{"compound": "Co₄ZrHf₂Si₄", "space_group": "Immm", "system": "neutral H interstitial, 33-atom supercell", "method": "vdW-DF-cx", "electronic density of states near the Fermi level (within about 0.4 eV) [states/eV per atom]": 0.636}
{"compound": "Al₄V₅", "space_group": "I4/mmm", "system": "Ta atom occupying a vanadium lattice site (next to 6 Al and 6 V), substitution level 1/15", "method": "vdW-DF3-opt1", "electronic density of states near the Fermi level (within about 0.4 eV) [states/eV per atom]": 0.698}
{"compound": "Co2RuPdCu3", "space_group": "Fmm2", "method": "DFT (r2SCAN)", "electronic density of states near the Fermi level (within about 0.4 eV) [states/eV per atom]": 0.785, "degree of spin polarisation around EF [%]": -20.95, "maximum site-projected spin moment [Bohr magnetons]": 2.063}
{"compound": "GaY₈Sb₃Te₄", "space_group": "R3̄m", "system": "neutral Te vacancy (site 2 of 2), 32-atom supercell", "method": "DFT (LDA)", "electronic density of states near the Fermi level (within about 0.4 eV) [states/eV per atom]": 0.387}
{"compound": "IrNb", "space_group": "Pmma", "method": "DFT-PBEsol", "electronic density of states near the Fermi level (within about 0.4 eV) [states/eV per atom]": 0.848}
{"compound": "Ni₂Co₂Ru₃Fe", "space_group": "Fmm2", "method": "hybrid DFT (HSE06)", "electronic density of states near the Fermi level (within about 0.4 eV) [states/eV per atom]": 0.432, "degree of spin polarisation around EF [%]": -6.41, "maximum site-projected spin moment [Bohr magnetons]": 3.293}
{"compound": "Cu₃SbS₄", "space_group": "Pmn2₁", "system": "Nb atom occupying a Sb lattice site, substitution level 1/4", "method": "optB88-vdW", "electronic density of states near the Fermi level (within about 0.4 eV) [states/eV per atom]": 0.250}
{"compound": "NbZrHf₂N₄", "space_group": "R3̄m", "system": "Pb atom occupying a Zr lattice site, substitution level 1/4", "method": "DFT (r2SCAN)", "electronic density of states near the Fermi level (within about 0.4 eV) [states/eV per atom]": 0.324}
{"compound": "Lu6PS4", "space_group": "Cmcm", "method": "DFT (r2SCAN)", "electronic density of states near the Fermi level (within about 0.4 eV) [states/eV per atom]": 0.474}
{"compound": "Nb₂Ti₂ZrN₅", "space_group": "I4mm", "system": "C atom occupying a N lattice site (next to 5 Ti and 1 Zr), substitution level 1/25", "method": "DFT-PBEsol", "electronic density of states near the Fermi level (within about 0.4 eV) [states/eV per atom]": 0.383}
{"compound": "AlAg₃Cu₂Co₂", "space_group": "P4mm", "method": "DFT (r2SCAN)", "electronic density of states near the Fermi level (within about 0.4 eV) [states/eV per atom]": 0.532, "maximum site-projected spin moment [Bohr magnetons]": 1.880}
{"compound": "Ag₂Mg₆Sr", "space_group": "P4/mmm", "system": "K atom occupying a Sr lattice site, substitution level 1/4", "method": "DFT (r2SCAN)", "electronic density of states near the Fermi level (within about 0.4 eV) [states/eV per atom]": 0.379}
{"compound": "Pd₃Pt₃GeSi₂", "space_group": "P3", "system": "neutral Pt vacancy, 27-atom supercell", "method": "BEEF-vdW", "electronic density of states near the Fermi level (within about 0.4 eV) [states/eV per atom]": 0.248}
{"compound": "GaCu₂AuTe₄", "space_group": "Amm2", "method": "DFT-PBEsol", "electronic density of states near the Fermi level (within about 0.4 eV) [states/eV per atom]": 0.431}
{"compound": "plutonium(III) hydride (PuH₃)", "space_group": "P6₃/mmc", "system": "La atom occupying a Pu lattice site, substitution level 1/6", "method": "DFT (r2SCAN)", "electronic density of states near the Fermi level (within about 0.4 eV) [states/eV per atom]": 0.234, "degree of spin polarisation around EF [%]": 95.57, "total spin magnetic moment of the cell [Bohr magnetons]": 25, "maximum site-projected spin moment [Bohr magnetons]": 4.165}
{"compound": "RhNi₂Cr", "space_group": "P4/mmm", "method": "DFT (r2SCAN)", "remark": "doubtful", "electronic density of states near the Fermi level (within about 0.4 eV) [states/eV per atom]": 1.090, "degree of spin polarisation around EF [%]": 67.90, "maximum site-projected spin moment [Bohr magnetons]": 2.855}
{"compound": "ULa₃As₄", "space_group": "Pm3̄m", "method": "r²SCAN+SOC", "electronic density of states near the Fermi level (within about 0.4 eV) [states/eV per atom]": 0.797}
{"compound": "bcc vanadium metal", "system": "substitutional Co dopant, dopant: Co, 12.5%", "method": "revTPSS", "electronic density of states near the Fermi level (within about 0.4 eV) [states/eV per atom]": 1.299}
{"compound": "La2FeMoCu2Al10", "space_group": "C2", "method": "DFT-PBEsol", "electronic density of states near the Fermi level (within about 0.4 eV) [states/eV per atom]": 0.548, "degree of spin polarisation around EF [%]": -6.40, "excess enthalpy over a mechanical mixture of Imm2 LaFeCuAl₅ and Imm2 LaMoCuAl₅ [meV atom⁻¹]": 13.90}
{"compound": "NiFe₄Hf", "space_group": "F4̄3m", "method": "rVV10", "electronic density of states near the Fermi level (within about 0.4 eV) [states/eV per atom]": 1.121, "degree of spin polarisation around EF [%]": -30.41, "maximum site-projected spin moment [Bohr magnetons]": 1.860}
{"compound": "Ti4Ga3", "space_group": "Cmmm", "method": "DFT-PBEsol", "electronic density of states near the Fermi level (within about 0.4 eV) [states/eV per atom]": 0.534}
{"compound": "ordered Ga₂.₅Al₀.₅NAs₂", "space_group": "Cm", "system": "Ge atom occupying an As lattice site (site 4 of 4), substitution level 1/12", "method": "DFT (r2SCAN)", "electronic density of states near the Fermi level (within about 0.4 eV) [states/eV per atom]": 0.098}
{"compound": "GaHf₃N₂", "space_group": "P6₃/mmc", "system": "neutral B interstitial, 48-atom supercell", "method": "r²SCAN+SOC", "electronic density of states near the Fermi level (within about 0.4 eV) [states/eV per atom]": 0.274}
{"compound": "HgNa₃F₆", "space_group": "R3", "system": "neutral Cu interstitial, 30-atom supercell", "method": "DFT-PBEsol", "electronic density of states near the Fermi level (within about 0.4 eV) [states/eV per atom]": 0.152, "degree of spin polarisation around EF [%]": -17.14, "total spin magnetic moment of the cell [Bohr magnetons]": 2, "maximum site-projected spin moment [Bohr magnetons]": 1.070}